{"formula": "tetragonal MoSi2", "sg": "I4/mmm, No. 139", "case": "Ta(Mo) center", "xc": "DFT (r2SCAN)", "remark": "not checked against measurements", "defect formation energy relative to the lowest-energy Ta site at the Mo-rich limit where a native defect becomes spontaneous [eV]": 1.65, "defect formation energy relative to the lowest-energy Ta site at the Si-rich limit where a native defect becomes spontaneous [eV]": 0.00, "formation energy above that of the most favorable Ta site, for chemical potentials at the middle of their allowed range [eV]": 0.00}